crystal	symmetry	functional	result
Al3Pu	Pm-3m	PBEsol+SOC	DOS within ~0.4 eV of EF 1.081 states/eV per atom; highest spin magnetic moment among all atomic sites 4.689 μ_B; largest single-atom μ_orb (magnitude) 1.928 μ_B
FeSn2	Fddd	DFT (r2SCAN)	enthalpy of formation 0.2 eV atom⁻¹